Relaxed structures from a DFT study of interstitial O in amorphous In-Ga-Zn oxide (In:Ga:Zn = 3:1:2)

They can include metastable forms and reference structures, such as a clean host or a free molecule. Learned potentials proposed many of the starting structures, and made any amorphous part.

A periodic cell (Ga12In36O97Zn24, charge -2), relaxed in HSE06:
169
Lattice="13.0442 0 0 0 13.0442 0 0 0 13.0442" pbc="T T T"
O 11.809 10.16 0.005
O 8.997 9.628 0.32
O 9.09 1.666 0.414
O 1.138 8.15 0.469
In 2.398 11.161 0.472
O 6.086 1.869 0.735
Ga 12.353 1.301 0.759
O 9.668 4.282 0.772
O 3.748 12.677 0.829
O 1.083 1.537 0.874
O 6.363 4.848 0.993
In 7.604 0.352 1.132
O 8.424 6.822 1.083
In 10.343 11.305 1.141
O 3.556 6.008 1.228
In 10.412 6.106 1.5
Ga 8.107 8.563 1.505
O 6.249 8.713 1.512
O 3.705 9.643 1.457
O 11.764 12.813 1.477
O 3.378 2.812 1.672
In 12.788 9.194 1.679
Ga 9.768 2.725 1.763
Zn 5.46 6.672 1.911
In 2.539 7.833 1.922
O 11.58 2.505 1.978
O 1.015 10.857 1.974
O 8.692 11.951 2.187
O 11.337 7.789 2.328
In 5.04 1.659 2.524
Zn 3.304 4.529 2.459
In 2 1.591 2.735
In 7.38 4.502 2.803
O 12.01 5.291 2.777
O 11.391 10.456 2.853
O 6.716 0.491 3.132
O 8.578 2.796 3.107
In 5.008 9.645 3.096
O 4.165 7.711 3.23
O 8.575 8.811 3.24
In 12.683 12.052 3.209
Ga 12.275 3.593 3.315
O 1.011 8.194 3.355
O 1.023 3.258 3.607
O 6.365 6.181 3.573
O 5.836 3.277 3.692
O 9.154 5.522 3.682
O 1.23 0.078 3.871
O 3.724 0.951 3.979
In 12.497 6.907 3.999
Zn 10.325 9.331 4.007
In 7.847 11.701 4.031
O 3.096 5.117 4.245
In 8.011 7.153 4.305
Zn 2.897 12.195 4.299
O 3.486 10.371 4.398
O 6.149 10.662 4.407
In 7.398 1.864 4.68
O 11.318 3.127 4.805
Zn 1.889 9.296 4.785
O 11.54 12.932 4.775
Zn 9.759 4.255 5.095
In 4.061 6.861 5.135
Ga 1.692 4.106 5.169
O 11.466 8.282 5.237
O 9.266 10.56 5.245
Zn 4.809 3.888 5.273
O 8.292 0.106 5.519
O 0.452 5.623 5.526
In 12.325 1.501 5.803
O 8.229 3.391 5.863
O 1.015 10.662 5.885
O 3.085 3.145 6.012
O 2.538 7.953 6.001
O 5.359 8.321 5.973
O 5.814 2.122 6.195
O 8.12 7.698 6.215
In 4.715 10.309 6.235
In 3.946 1.246 6.344
O 3.433 12.236 6.323
In 10.313 12.174 6.26
O 0.488 3.141 6.407
O 5.017 5.476 6.464
Zn 12.602 9.645 6.613
O 10.641 5.441 6.846
Zn 1.194 6.911 6.868
O 0.78 0.532 6.964
Zn 10.87 7.477 6.97
In 8.236 9.673 6.959
Ga 1.692 11.966 7.035
Zn 12.424 4.609 7.104
O 6.422 11.029 7.278
Zn 7.529 12.631 7.288
O 11.006 0.919 7.448
In 6.352 7.083 7.358
O 11.777 11.147 7.532
In 7.108 3.226 7.582
O 12.73 7.953 7.578
O 9.093 11.466 7.855
In 1.574 2.474 8.108
O 7.642 5.564 8.077
O 9.826 8.694 8.102
Zn 4.066 5.156 8.237
O 7.682 1.226 8.273
Ga 9.453 5.201 8.251
O 2.297 6.28 8.311
O 3.392 1.377 8.358
O 4.085 9.79 8.386
Zn 9.676 1.775 8.464
Zn 12.523 12.903 8.54
Zn 3.271 7.955 8.654
O 7.181 8.655 8.69
O 9.035 3.528 8.79
O 0.061 4.032 8.892
O 1.538 11.807 8.87
O 5.714 3.804 9.021
O 4.965 6.874 9.007
In 10.523 10.484 9.127
O 2.891 3.868 9.196
In 5.859 10.55 9.346
O 10.033 6.432 9.543
Zn 0.01 8.166 9.462
O 0.436 1.337 9.61
Ga 8.713 7.889 9.572
Zn 7.028 4.949 9.938
O 1.825 8.743 9.865
In 4.261 2.521 9.988
O 7.458 11.734 10.037
In 1.526 5.242 10.087
In 2.773 10.607 10.065
O 11.469 12.179 10.211
In 7.413 0.687 10.252
Zn 1.814 0.227 10.431
O 11.911 9.437 10.407
O 4.47 11.816 10.416
O 12.905 6.502 10.474
Zn 5.922 7.602 10.51
O 9.368 1.414 10.572
O 9.197 9.383 10.635
In 12.656 2.895 10.71
O 7.638 6.695 10.76
Ga 11.251 5.918 10.906
O 5.837 1.59 11.093
O 10.988 4.107 11.068
O 6.219 9.465 11.259
Ga 10.534 0.204 11.392
O 3.124 1.33 11.387
O 2.73 6.387 11.377
Zn 12.707 10.964 11.38
O 1.394 11.708 11.649
O 1.179 3.759 11.688
O 7.485 4.033 11.693
Zn 1.914 8.1 11.743
In 7.912 10.757 11.835
In 9.378 3.175 11.94
O 4.481 3.988 12
O 3.194 9.693 11.987
In 4.764 0.007 12.124
O 11.687 1.494 12.091
In 10.622 8.796 12.056
Ga 3.988 5.705 12.444
O 5.351 7.005 12.424
O 9.561 12.073 12.355
O 10.772 6.808 12.452
Zn 2.311 2.551 12.719
Zn 7.444 6.024 12.663
Ga 6.05 3.404 12.779
O 6.644 12.177 12.794
In 4.967 9.103 12.864

A periodic cell (Ga12In36O96Zn24), relaxed in r2SCAN:
168
Lattice="13.0442 0 0 0 13.0442 0 0 0 13.0442" pbc="T T T"
O 11.8 10.197 0.01
Zn 2.729 1.573 0.113
O 8.975 9.618 0.315
O 1.106 8.185 0.448
In 2.341 11.146 0.415
O 9.125 1.621 0.627
O 3.608 12.839 0.628
Ga 12.347 1.337 0.701
O 6.12 1.836 0.745
O 1.07 1.49 1.048
O 9.488 4.261 1.042
O 6.313 4.866 0.973
In 7.598 0.255 1.115
O 8.339 6.806 1.126
In 10.32 11.314 1.14
O 3.523 5.973 1.197
O 3.687 9.722 1.398
O 11.733 12.846 1.419
Ga 8.059 8.577 1.502
O 6.196 8.671 1.458
In 10.341 6.136 1.583
In 12.774 9.227 1.701
O 3.434 2.699 1.753
Zn 5.421 6.652 1.904
In 2.525 7.842 1.886
O 11.643 2.542 1.989
Ga 9.812 2.65 1.974
O 1.029 10.907 1.998
O 8.661 11.867 2.208
Zn 3.274 4.494 2.403
O 11.263 7.851 2.387
In 5.112 1.639 2.593
In 7.47 4.551 2.714
O 12.003 5.341 2.757
O 11.382 10.478 2.848
In 1.987 1.629 2.938
In 4.998 9.689 3.026
O 6.766 0.459 3.158
O 4.153 7.742 3.178
In 12.673 12.101 3.151
Ga 12.325 3.66 3.312
O 8.489 8.844 3.255
O 8.724 2.887 3.386
O 1.019 8.212 3.362
O 1.103 3.417 3.565
O 6.288 6.155 3.608
O 5.979 3.269 3.678
O 9.114 5.594 3.731
Zn 10.311 9.289 3.94
O 3.736 0.896 4.029
In 12.483 6.943 4.005
O 1.155 0.129 4.051
In 7.859 11.631 4.066
O 3.24 5.088 4.233
In 7.896 7.21 4.36
O 3.481 10.358 4.377
O 6.126 10.634 4.418
Zn 2.828 12.155 4.373
In 7.463 1.81 4.714
O 11.475 12.931 4.673
O 11.394 3.178 4.819
Zn 1.935 9.241 4.806
Zn 9.738 4.226 5.023
Zn 4.796 3.862 5.132
In 4.267 6.808 5.066
Ga 1.752 4.162 5.189
O 11.482 8.345 5.241
O 9.271 10.48 5.266
O 0.506 5.65 5.473
O 8.315 0.056 5.567
In 12.425 1.429 5.694
O 5.565 8.233 5.933
O 1.06 10.598 5.921
O 3.129 3.163 6.004
O 2.738 7.934 6.013
O 5.796 2.095 6.106
O 8.493 3.141 6.146
In 4.754 10.244 6.194
In 10.33 12.124 6.221
O 8.264 7.553 6.31
In 3.917 1.214 6.352
O 0.532 3.135 6.37
O 3.44 12.195 6.359
O 5.247 5.302 6.497
Zn 12.569 9.625 6.558
O 10.647 5.498 6.749
Zn 1.228 6.982 6.754
Zn 12.372 4.585 6.912
Zn 10.826 7.482 6.923
O 0.821 0.515 6.971
In 8.257 9.623 6.99
Ga 1.697 11.925 7.063
O 11.03 0.886 7.284
O 6.458 11.008 7.271
In 6.479 6.946 7.392
Zn 7.552 12.64 7.362
Zn 9.515 2.019 7.507
In 6.807 3.35 7.452
O 12.755 7.917 7.537
O 11.795 11.136 7.524
O 9.087 11.463 7.875
In 1.559 2.474 8.109
O 2.386 6.233 8.125
O 9.876 8.684 8.143
O 7.684 1.402 8.174
O 7.81 5.188 8.187
Zn 4.085 5.091 8.252
Ga 9.674 5.084 8.287
O 4.088 9.768 8.29
O 3.402 1.431 8.373
Zn 3.318 7.958 8.408
Zn 12.455 12.896 8.477
O 10.202 3.388 8.705
O 7.218 8.56 8.689
O 0.003 4.151 8.808
O 4.987 6.821 8.939
O 1.48 11.815 8.902
O 5.618 3.845 9.09
In 10.521 10.508 9.141
O 2.765 3.873 9.305
In 5.847 10.571 9.301
Zn 13.01 8.232 9.406
O 0.266 1.416 9.541
O 10.049 6.387 9.592
Ga 8.761 7.864 9.599
In 1.426 5.418 9.807
O 1.854 8.612 9.771
In 11.826 2.83 9.961
Zn 6.995 4.919 10.03
In 2.704 10.534 10.021
In 4.199 2.553 10.087
O 7.362 11.875 10.072
In 7.528 0.872 10.159
O 11.414 12.21 10.227
O 4.402 11.738 10.332
Zn 1.646 0.244 10.396
Zn 5.902 7.604 10.444
O 11.914 9.454 10.421
O 12.88 6.584 10.515
O 9.179 9.396 10.639
O 9.373 1.564 10.75
O 7.615 6.678 10.769
Ga 11.247 5.953 11.005
O 5.835 1.545 11.072
O 6.197 9.461 11.182
O 3.038 1.266 11.315
Ga 10.497 0.237 11.442
O 11.063 4.168 11.368
Zn 12.655 11.006 11.394
O 2.492 6.178 11.453
O 1.339 11.736 11.639
O 7.513 3.988 11.716
Zn 1.844 8.011 11.694
In 7.88 10.761 11.805
O 3.11 9.637 11.939
O 11.686 1.536 12.045
O 4.517 3.958 11.953
In 4.864 12.914 11.974
In 10.608 8.815 12.083
In 9.41 3.18 12.194
O 5.244 6.998 12.313
Ga 3.93 5.652 12.397
O 9.45 12.133 12.391
O 10.732 6.829 12.538
Zn 7.372 6.066 12.662
Ga 6.059 3.374 12.789
In 4.934 9.112 12.798
O 6.515 11.963 12.943
